Crystal; Symmetry; Case; Theory; Result; experimental value
zincblende AlSb; -; pressure: 4 GPa; PBEsol; bulk modulus 71 GPa; AlSb (4-coordinated, F-43m) at ambient pressure: bulk modulus = 57.3 GPa
AlBP2; P-4m2; -; LDA; calculated smallest direct gap 0.594 eV; -